Simulation summary

a Si dangling bond back-bonded to three Si atoms near the HfSiO4/Si(001) interface (0.5 Å into the Si from interface 2, the lower (001) face of Si against HfSiO4, total charge 0, reaction: Si-H → bare Si + H in a nearby bond) was studied in HSE06 + transition-state theory with a kT/h prefactor (remark: one path at one site in one model; this method missed its lab check), where its log10 of the ZPE-corrected forward rate constant in s⁻¹ at 125 °C equals -18.1, its log10 of the ZPE-corrected forward rate constant in s⁻¹ at 400 °C equals -5.2, its base-10 logarithm of the reverse rate constant (s⁻¹) including zero-point energy at 125 °C equals 6.1 and its base-10 logarithm of the reverse rate constant (s⁻¹) including zero-point energy at 400 °C equals 9.1.
Within HISS + transition-state theory with a kT/h prefactor, a Si dangling bond (backed by two Si and one Ge, a centre of the Pb family) near the interface of Si0.75Ge0.25(001)/SiO2 interface with Si0.75Ge0.25 pseudomorphically strained to Si (0.9 Å into the Si0.75Ge0.25 from interface 1, total charge 0, reaction: Si-H → bare Si + H in a nearby bond) (remark: one path at one site in one model; more than one step, with one saddle converged; the same calculation in HSE06 missed its lab check) is found to have a log10 of the ZPE-corrected forward rate constant in s⁻¹ at 125 °C of -22.4 and a log10 of the ZPE-corrected forward rate constant in s⁻¹ at 400 °C of -7.7.